| Compound | Case | Theory | Remark | Result |
|---|---|---|---|---|
| a free-standing (101) film of 6 cation layers cut from tetragonal (P42/nmc) HfO2 | indexed on a 3.6 × 3.6 × 5.2 Å cell, bare, doped with 2 Gd for Hf and 1 O vacancy per 45 Å² cell, dopants in the outermost cation layer | r²SCAN+rVV10 | not checked against measurements; the doped film is only metastable | dopant solution energy (bixbyite Gd$_2$O$_3$ consumed, monoclinic HfO$_2$ formed) -0.984 eV per Gd; vacuum-level offset of the doped film minus that of the undoped film (dopant-side face relative to the opposite face) -0.14 eV |
| free-standing ($\bar{1}$11) slab of monoclinic (P21/c) Hf$_{0.5}$Zr$_{0.5}$O$_2$ with 6 cation layers | Hf and Zr in alternate planes, bare, doped with 2 Gd for Hf and 1 O vacancy per 44 Å² cell, dopants in the middle layers | PBEsol on r²SCAN+rVV10 geometries | not checked against measurements | dopant solution energy (bixbyite Gd$_2$O$_3$ consumed, monoclinic HfO$_2$ formed) 0.687 eV per Gd; size of the change in the vacuum-level discontinuity caused by doping 0.44 eV |
| a free-standing (-111) film of 6 cation layers cut from monoclinic (P21/c) ZrO2 | bare, doped with 2 Gd for Zr and 1 O vacancy per 44 Å² cell, dopants in the middle layers | one-shot HSE06 on r²SCAN+rVV10 orbitals and geometries | not checked against measurements | dopant solution energy (bixbyite Gd$_2$O$_3$ consumed, monoclinic ZrO$_2$ formed) 0.678 eV per Gd |